Zr3Ru4Ga (P4/mmm), Nb in dilute solid solution by r²SCAN → Nb solution enthalpy -0.90 eV, solution energy of Nb referenced to its chemical potential at saturation 0.55 eV, relaxation volume of the Nb solute -3.0 Å3
MoRu3 (P-6m2), dilute Nb solute by r²SCAN → Nb solution enthalpy -0.80 eV, solution energy of Nb referenced to its chemical potential at saturation -0.09 eV, relaxation volume of the Nb solute 4.0 Å3